DFT results

According to DFT (PBE), MgZnO2 [R3m] (-4.5% biaxial strain in the (0001) plane, other dimensions held) has a static dielectric constant of 7.
At the PBE+D3(BJ) level, ordered AlTe0.5Se0.5 [R3m, rhombohedral] shows a formation energy from the elements of -0.4 eV per atom.
At the DFT (PBEsol) level, C2 Nb2 Sr1 [P2/m, monoclinic] (+1% isotropic strain within the (010) plane) shows a V/N of 17 Å^3/atom.
According to r2SCAN meta-GGA, Al1 La1 O3 [P3m1, trigonal] (remark: doubtful: it includes the strain energy of another functional's geometry) has a formation energy from the elements of -2.9 eV per atom. In the lab, La2Al2O6 (R-3c) shows a formation enthalpy of -3588 kJ/mol (298 K).